First-principles data

GGA-PBEsol gives ordered In0.4Ga0.6N [I-4m2] a directional harmonic mean hole mass ⟨1/m_h*⟩⁻¹ of 0.171 m_e, an arithmetic mean of the Voigt and Reuss shear moduli of 78.31 GPa, a Hill-averaged Young's modulus of 202.7 GPa, an elastic tensor component C11 of 294.6 GPa and an elastic tensor component C12 of 60.91 GPa.
r²SCAN gives CsLiS [R-3m] (remark: doubtful) a directional harmonic mean hole mass ⟨1/m_h*⟩⁻¹ of 2.310 m_e.
r2SCAN+D3(BJ) gives CaIn2SnO6 [R3] a directional harmonic mean hole mass ⟨1/m_h*⟩⁻¹ of 3.080 m_e.
HSE gives SrSn3Se4 [Cmmm] (remark: doubtful: the gap is so narrow that the bands may be inverted) a directional harmonic mean hole mass ⟨1/m_h*⟩⁻¹ of 0.049 m_e.
DFT-LDA predicts that KAlC2O6 [R-3] (remark: doubtful) has a directional harmonic mean hole mass ⟨1/m_h*⟩⁻¹ of 3.523 m_e.
rMGGAC predicts that CaMgPH [P4/nmm] has a directional harmonic mean hole mass ⟨1/m_h*⟩⁻¹ of 0.886 m_e.
DFT-LDA predicts that Al5P4Sb [Cm] has a directional harmonic mean hole mass ⟨1/m_h*⟩⁻¹ of 0.341 m_e.
r²SCAN gives In6Te3Se2S [P1] a directional harmonic mean hole mass ⟨1/m_h*⟩⁻¹ of 0.286 m_e.
HSE06+D3(BJ) gives HfSe2Br2 [P-1] a directional harmonic mean hole mass ⟨1/m_h*⟩⁻¹ of 1.298 m_e and a maximum phonon frequency at Γ (simulation cell) of 329.0 1/cm.
GGA-PBEsol predicts that CsLiPbF6 [P312] (remark: doubtful: two programs disagree under PBEsol) has a directional harmonic mean hole mass ⟨1/m_h*⟩⁻¹ of 3.078 m_e.
GGA-PBEsol gives CsLiTe [P-6m2] (remark: doubtful) a directional harmonic mean hole mass ⟨1/m_h*⟩⁻¹ of 0.857 m_e.
r²SCAN predicts that Na2AgAsSe4 [I-4] has a directional harmonic mean hole mass ⟨1/m_h*⟩⁻¹ of 1.880 m_e.
GLLB-SC predicts that Sr2Sn [Fm-3m] has a directional harmonic mean hole mass ⟨1/m_h*⟩⁻¹ of 0.627 m_e.
r²SCAN predicts that K6OSI2 [Fm-3m] has a directional harmonic mean hole mass ⟨1/m_h*⟩⁻¹ of 1.341 m_e.
r2SCAN+SOC gives ZrPt2S2Se4 [C2/m] a directional harmonic mean hole mass ⟨1/m_h*⟩⁻¹ of 0.593 m_e.
TASK predicts that SrAg2S2 [P-3m1] has a directional harmonic mean hole mass ⟨1/m_h*⟩⁻¹ of 0.550 m_e.
GGA-PBEsol predicts that Fr6H2BrCl3 [Cm] (remark: doubtful) has a directional harmonic mean hole mass ⟨1/m_h*⟩⁻¹ of 5.522 m_e.
HSE06+D3(BJ) predicts that Mg6TeS5 [Cm] (remark: doubtful) has a directional harmonic mean hole mass ⟨1/m_h*⟩⁻¹ of 0.637 m_e.
HLE16 gives InGa4P2As3 [I-4m2] a directional harmonic mean hole mass ⟨1/m_h*⟩⁻¹ of 0.173 m_e.
HISS predicts that Mg2VO4 [C2/m] (remark: doubtful) has a directional harmonic mean hole mass ⟨1/m_h*⟩⁻¹ of 2.072 m_e.
OFR2 gives ordered Cs1.5Na1.5As [R-3m] (remark: doubtful) a directional harmonic mean hole mass ⟨1/m_h*⟩⁻¹ of 1.691 m_e.
r²SCAN gives Ba2O8I3Br [C2] a directional harmonic mean hole mass ⟨1/m_h*⟩⁻¹ of 1.392 m_e and a maximum phonon frequency at Γ (simulation cell) of 736.6 1/cm.
r2SCAN+SOC predicts that Be3HgS3Se [P3m1] has a directional harmonic mean hole mass ⟨1/m_h*⟩⁻¹ of 0.744 m_e.
r2SCAN+D4 gives CsGaNH [P3m1] a directional harmonic mean hole mass ⟨1/m_h*⟩⁻¹ of 0.598 m_e.